DFT results

r²SCAN run on O-deficient site (V_O) with 2 H added, close to the a-ZrO2/a-SiO2 interface, 1.2 Å into the a-ZrO2 from interface 1 (remark: one site in one model; the defect moves or rebonds away from this site; a lower structure may be missing; the passivant doesn't stay bonded at the defect; a nearby site is lower; a lower state of another sort isn't counted; not checked against measurements) finished: binding energy of 2 H atoms relative to separate interstitials 4.6 Å into amorphous ZrO2 (positive if bound), Fermi level at the amorphous ZrO2 valence-band edge = -2.19 eV, binding energy relative to 2 separated H interstitials 4.6 Å deep in amorphous ZrO2 (positive for binding), with the Fermi level at the a-ZrO2 midgap = -2.19 eV